First-principles data

| compound | space group | method | reflectance (450 nm) [%] | reflectance (550 nm) [%] | reflectance (633 nm) [%] | reflectance (650 nm) [%] |
|---|---|---|---|---|---|---|
| tetragonal scandium nickel arsenide ScNi5As | P4/mmm | DFT-r2SCAN | 52 | 57 | 65 | 66 |
| hexagonal lanthanum magnesium nickel boride LaMgNi8B2 | P6/mmm | DFT-r2SCAN | 52 | 62 | 63 | 62 |
| orthorhombic BaCa2Ga4 intermetallic | Immm | DFT-r2SCAN | 41 | 44 | 48 | 48 |
| cubic ordered Ta0.5Nb0.5Mn | Fm-3m | DFT-r2SCAN | 63 | 63 | 60 | 60 |
| LaPdGa3Ge | I4mm | DFT-r2SCAN | 58 | 57 | 53 | 53 |
| tetragonal Cu12Zn3Ga intermetallic | P4/mmm | DFT-r2SCAN | 50 | 67 | 86 | 89 |
| cubic CrAg7 intermetallic | Fm-3m | DFT-r2SCAN | 74 | 76 | 79 | 80 |
| orthorhombic CaRh6Sn6 intermetallic | Immm | DFT-r2SCAN | 43 | 45 | 54 | 56 |